First-principles data

DFT (r2SCAN) predicts that the lead manganese tungsten oxide PbMnWO₆ in P312, no. 149 has a C44 of 42.25 GPa, a maximum spin magnetic moment on a single atom of 2.831 Bohr magnetons, a polycrystalline Poisson's ratio ν (Hill average) of 0.307, a longitudinal sound velocity v_l (polycrystalline) of 4.853 km s⁻¹, a polycrystalline transverse sound velocity of 2.560 km s⁻¹ and an elastic-constant Debye temperature T_D of 358.9 K.